- tetragonal Al₅MnPd₄ (110) [P4/mmm], 8.5 Å thick layer: PET-OMat-S (machine-learned potential) E_surf 1.21 J/m2
- tetragonal BiCa₂OSbSr₂ (100) [I4mm], 9.5 Å thick layer: DFT-r2SCAN E_surf 0.92 J/m2
- Ag2Al [P21/m], (010) surface, 6.0 Å film: EAM (force field) E_surf 1.11 J/m2
- tetragonal Au₂Mg₃Pt (110) [P4/mmm], 6.7 Å thick layer: HSE12s (remark: doubtful: it includes the strain energy of another functional's geometry) E_surf 0.98 J/m2
- monoclinic FeIr₄Rh₃ (010) [C2/m], 5.4 Å thick layer: optB88-vdW (remark: doubtful: it includes the strain energy of another functional's geometry) E_surf 3.17 J/m2
- tetragonal palladium(II) fluoride (001), 5.2 Å thick layer: DFT-PBEsol E_surf 0.60 J/m2
- monoclinic Ge₂La₃Pt₄ (110) [C2/m], 8.0 Å thick layer: BLYP (remark: doubtful: it includes the strain energy of another functional's geometry) E_surf 0.92 J/m2
- rhombohedral KRhTe₂ (112̄0) [R3m], 6.1 Å thick layer: DFT-r2SCAN E_surf 0.55 J/m2
- AgBiF4 [I41md], (100) surface, 11.5 Å film: DFT-HSE06 (remark: doubtful: it includes the strain energy of another functional's geometry) E_surf 0.20 J/m2
- rhombohedral NaS₂Zr (112̄0) [R3̄m], 9.1 Å thick layer: TM (remark: doubtful: it includes the strain energy of another functional's geometry) E_surf 0.84 J/m2
- tetragonal CoCu₈ (001) [I4/mmm], 3.6 Å thick layer: MEAM (force field) E_surf 1.39 J/m2
- trigonal N₂SeTh₂ (112̄0) [P3̄m1], 8.0 Å thick layer: mBEEF (remark: doubtful: it includes the strain energy of another functional's geometry) E_surf 1.02 J/m2
- brookite titania (010), 13.8 Å thick layer: DFT-r2SCAN E_surf 1.17 J/m2 [measured: TiO2 (brookite, Pbca): mean surface energy 1 J/m² (calorimetry)]
- orthorhombic AlCCo₂Y (100) [Cmcm], 5.7 Å thick layer: DFT (LDA) (remark: doubtful: it includes the strain energy of another functional's geometry) E_surf 2.48 J/m2
- orthorhombic Mg₂SiO₄ (magnesium orthosilicate) [Fddd], (001)-oriented surface, 10.8 Å thick layer: rigid-ion Morse (force field) E_surf 1.40 J/m2
- monoclinic I₂Pb₃S₂ (001) [C2/m], 16.2 Å thick layer: r²SCAN+SOC E_surf 0.06 J/m2
- cubic NiPdSnTi (110) [F4̄3m], 6.6 Å thick layer: PET-OMat-S (machine-learned potential) E_surf 1.22 J/m2
- Co2Ni8Zn [C2/m], (100) surface, 18.2 Å film: HISS (remark: doubtful: it includes the strain energy of another functional's geometry) E_surf -0.21 J/m2
- tetragonal RuTa₅ (110) [P4/mmm], 9.1 Å thick layer: MS-PBEl (remark: doubtful: it includes the strain energy of another functional's geometry) E_surf 2.70 J/m2
- monoclinic Al₂Sc₃Zn₄ (010) [C2/m], 8.6 Å thick layer: DFT-HSE06 (remark: doubtful: it includes the strain energy of another functional's geometry) E_surf 1.52 J/m2
- monoclinic Ag₁₂Au₂In₅ (100) [C2/m], 13.1 Å thick layer: DFT-r2SCAN E_surf 0.73 J/m2
- tetragonal Ag₇Al (100) [I4/mmm], 6.1 Å thick layer: DFT-r2SCAN E_surf 1.05 J/m2
- monoclinic Au₂Ga₄Sc₃ (001) [C2/m], 14.6 Å thick layer: DFT-r2SCAN E_surf 1.13 J/m2
- tetragonal CaCoRuSi₂ (100) [I4̄m2], 8.0 Å thick layer: HSEsol (remark: doubtful: it includes the strain energy of another functional's geometry) E_surf 2.19 J/m2